Within r2SCAN, amorphous Si0.62Ti0.18B0.15Al0.05O1.9 (remark: a learned potential made the glass) is found to have a static dielectric constant ε0 of 5.17. Within r2SCAN, amorphous Hf0.6Al0.2Zr0.14Si0.06O1.9 (remark: a learned potential made the glass) is found to have a static dielectric constant ε0 of 16.8. Within r2SCAN, amorphous In0.46Sn0.31Si0.17Ge0.06O1.77 (remark: a learned potential made the glass) is found to have a static dielectric constant ε0 of 13.0. amorphous As39Sb24Se37 was studied in r2SCAN with HSE06's shift (remark: a learned potential made the glass), where its optical constant n at 1550 nm equals 3.976. amorphous N52Si48 at 2.686 g/cm³ was studied in r2SCAN (remark: a learned potential made the glass), where its static dielectric constant ε0 equals 9.10. Within r2SCAN, amorphous Ga0.47In0.29Sn0.24Ox (remark: a learned potential made the glass) is found to have a static dielectric constant ε0 of 14.8. amorphous hafnium silicon zirconium oxynitride (Si/(Hf+Si+Zr) = 0.4, Zr/(Hf+Si+Zr) = 0.07, N/(N+O) = 0.34) was studied in r2SCAN with HSE06's shift (remark: a learned potential made the glass), where its computed Tauc gap equals 3.85 eV and its optical constant n at 633 nm equals 2.113. amorphous Si0.94Ba0.06O1.94 was studied in r2SCAN with HSE06's shift (remark: a learned potential made the glass), where its computed Tauc gap equals 7.07 eV and its optical constant n at 633 nm equals 1.504. amorphous Hf0.72Ti0.28O2 was studied in r2SCAN+rVV10 (remark: a learned potential made the glass), where its mass density ρm equals 8.090 g/cm^3, its tensile modulus equals 145 GPa, its average cation CN equals 6.29, its avg. bond length equals 2.069 Å and its E_form equals -3.61 eV atom⁻¹. amorphous Si0.36Se0.21S0.43 was studied in r2SCAN with HSE06's shift (remark: a learned potential made the glass), where its optical constant n at 1550 nm equals 1.995. Within r2SCAN+rVV10, amorphous In0.12As0.28Se0.6 (remark: a learned potential made the glass) is found to have a mass density ρm of 4.802 g/cm^3, a tensile modulus of 20.1 GPa, an average number of nearest neighbors per atom of 2.81, an avg. bond length of 2.537 Å and an E_form of -0.190 eV atom⁻¹. amorphous Si0.51Al0.37P0.12O1.88 was studied in r2SCAN with HSE06's shift (remark: a learned potential made the glass), where its computed Tauc gap equals 6.70 eV and its optical constant n at 633 nm equals 1.515. Within r2SCAN+rVV10, amorphous In0.31Sn0.31Ge0.25Si0.13O1.85 (remark: a learned potential made the glass) is found to have a mass density ρm of 5.638 g/cm^3, a tensile modulus of 98.2 GPa, an average cation CN of 5.25, an avg. bond length of 1.997 Å and an E_form of -1.90 eV atom⁻¹. amorphous Si0.93Al0.07O1.96 was studied in r2SCAN with HSE06's shift (remark: a learned potential made the glass), where its computed Tauc gap equals 7.49 eV and its optical constant n at 633 nm equals 1.484. Within r2SCAN with HSE06's shift, amorphous silicon aluminum hafnium oxynitride (Al/(Si+Al+Hf) = 0.31, Hf/(Si+Al+Hf) = 0.29, N/(N+O) = 0.13) (remark: a learned potential made the glass) is found to have a computed Tauc gap of 4.95 eV and an optical constant n at 633 nm of 1.805. Within r2SCAN, amorphous Zn69In20Ga6Si5 oxide (remark: a learned potential made the glass) is found to have a static dielectric constant ε0 of 12.9. amorphous La0.61Hf0.34Ta0.05O1.72 was studied in r2SCAN+rVV10 (remark: a learned potential made the glass), where its mass density ρm equals 7.519 g/cm^3, its tensile modulus equals 108 GPa, its average cation CN equals 6.72, its avg. bond length equals 2.354 Å and its E_form equals -3.74 eV atom⁻¹. Within r2SCAN, amorphous Al0.56P0.24Si0.13La0.07O1.81 (remark: a learned potential made the glass) is found to have a static dielectric constant ε0 of 7.08. amorphous Hf0.75Mg0.25O1.75 was studied in r2SCAN (remark: a learned potential made the glass), where its static dielectric constant ε0 equals 17.8. amorphous In0.52Ga0.39Zn0.09Ox was studied in r2SCAN+rVV10 (remark: a learned potential made the glass), where its mass density ρm equals 6.162 g/cm^3, its tensile modulus equals 106 GPa, its average cation CN equals 5.04, its avg. bond length equals 2.047 Å and its E_form equals -1.85 eV atom⁻¹. amorphous As40S60 was studied in r2SCAN (remark: a learned potential made the glass), where its static dielectric constant ε0 equals 9.61. Within r2SCAN, amorphous Al0.77Mg0.23O1.38 (remark: a learned potential made the glass) is found to have a static dielectric constant ε0 of 9.51. amorphous Zr0.21Si0.1Te0.69O2 was studied in r2SCAN with HSE06's shift (remark: a learned potential made the glass), where its computed Tauc gap equals 3.75 eV and its optical constant n at 633 nm equals 2.088. amorphous Ge29In14Se40Te17 was studied in r2SCAN with HSE06's shift (remark: a learned potential made the glass), where its optical constant n at 1550 nm equals 3.504.